First-principles data

Formula, Space group, Functional, Result
terbium gallium garnet (Tb₃Ga₅O₁₂), -, r2SCAN meta-GGA, principal EFG component Vzz at the O site 6.05 ×10²¹ V/m²; oxygen electric field gradient (EFG) asymmetry parameter 0.64; O quadrupolar coupling magnitude 3.75 MHz; highest NQR transition frequency for O 1.05 MHz
C₉H₁₆N₃O₂P, P2₁, HSE06 hybrid DFT, calculated electronic band gap 5.19 eV
Cs2RbSb2Cl9, P-3m1, r2SCAN+rVV10, energy above the hull (EAH) 6 meV atom⁻¹; E_coh 3.10 eV/atom; calculated density 3.42 g/cm^3; heat of formation with spin-orbit effects included -1.686 eV/atom
L12 Ni₃Ge, -, r2SCAN meta-GGA, shear elastic modulus 98.5 GPa; E 256 GPa; Poisson ratio 0.30; calculated density 9.37 g/cm^3; bulk modulus B 215 GPa; universal anisotropy index A^U 0.30